| Compound | System | Functional | Remark | Binding energy E<sub>b</sub> of the fluorine 1s level with respect to the vacuum level of the surface without adsorbates (calibrated to one measured line) [eV] |
|---|---|---|---|---|
| pristine monoclinic HfO<sub>2</sub>(001) | F atom (bonded to 2 Hf of the surface; one of 2 alike) of reacted XeF2 (split into Xe (on Hf) and 2 × F (on Hf)), surface coverage 0.95 nm⁻² | PBEsol ΔSCF on r2SCAN+rVV10 geometries | its lab check passed, but had no case like this; the surface is metastable, as it has a lower form; other products may be lower | 690.34 |